First-principles data

OH-terminated α-cristobalite SiO2(101) bearing 4.9 single Si–OH groups per square nanometer, Fe atom (in C4FeO4; bonded to 4 C, and to O of the surface) of the adsorbed product of the step Fe(CO)5 → Fe(CO)4* + CO, 0.61 nm⁻² coverage by r2SCAN on r2SCAN+rVV10 geometries (remark: the product may have lower forms; less sure, as electrons probably drifted into a level that the hole pulls down) → final-state Bader charge of Fe, including the core-hole charge 0.77 e, adsorbate Bader electron gain in the core-hole state (overstates charge transfer) 0.10
NbSi2 in P6222, Fe_i migration by DFT-r2SCAN → q_Bader(Fe) at the transition state -0.59 e, μ(Fe) at the transition state 1.83 Bohr magnetons, relaxation volume at the saddle point 15.8 Å³, shortest Fe–Si separation in the transition-state geometry 2.10 Å, shortest Fe–Nb separation in the transition-state geometry 2.38 Å
IrO2 in P42/mnm, Fe on Ir's site by DFT-r2SCAN → Fe Bader charge 1.88 e, Fe magnetic moment 3.99 Bohr magnetons, relaxation volume -0.8 Å³, shortest iron-oxygen distance 1.98 Å
Ru2Al3 in I4/mmm, Fe on Al's site, the lowest of the inequivalent sites by DFT-r2SCAN → Fe Bader charge 0.52 e, Fe magnetic moment 3.07 Bohr magnetons, relaxation volume -0.8 Å³, shortest iron-ruthenium distance 2.63 Å, shortest iron-aluminum distance 2.78 Å
Pd2Si in P-62m, substitutional iron impurity at the palladium site, most favorable crystallographically distinct site by DFT-r2SCAN → Fe Bader charge 0.64 e, Fe magnetic moment 2.95 Bohr magnetons, relaxation volume -0.6 Å³, shortest iron-silicon distance 2.67 Å, shortest iron-palladium distance 2.72 Å
Ta in P42/mnm, Fe migration by the interstitial mechanism by DFT-r2SCAN → Bader charge of Fe in the lowest-energy configuration -1.41 e, Fe magnetic moment in the lowest-energy configuration 0 Bohr magnetons, relaxation volume Ω_rel of the lowest-energy state 12.0 Å³, minimum Fe-Ta distance in the ground state 2.17 Å